Calculated properties

## CoCrF6 [P-1], start: HSE06
spin-polarised G0W0@HSE06 results
margin from the conduction edge up to the lowest empty d level by G0W0 from HSE06: 0.00 eV

## AgCrF6 [P-1]
spin-polarised G0W0@HSE06 results
margin from the conduction edge up to the lowest empty d level by G0W0 from HSE06: 0.00 eV

## Cr(OH)2 [I4122], start: HSE06
spin-polarised G0W0@HSE06 results
margin from the conduction edge up to the lowest empty d level by G0W0 from HSE06: 1.69 eV

## CrSnO4 [C2/m, monoclinic]
spin-polarised G0W0@HSE06 results
margin from the conduction edge up to the lowest empty d level by G0W0 from HSE06: 0.00 eV

## CdFeF4 [I4/mcm, tetragonal], start: HSE06
spin-polarised G0W0@HSE06 results
margin from the conduction edge up to the lowest empty d level by G0W0 from HSE06: 1.87 eV

## LiCrSe2 [P-3m1, trigonal]
spin-polarised G0W0@HSE06 results
margin from the conduction edge up to the lowest empty d level by G0W0 from HSE06: 0.00 eV

## wurtzite manganous oxide, start: HSE06
spin-polarised G0W0@HSE06 results
margin from the conduction edge up to the lowest empty d level by G0W0 from HSE06: 3.49 eV

## MgMnF6 [R-3, rhombohedral]
spin-polarised G0W0@HSE06 results
margin from the conduction edge up to the lowest empty d level by G0W0 from HSE06: 0.00 eV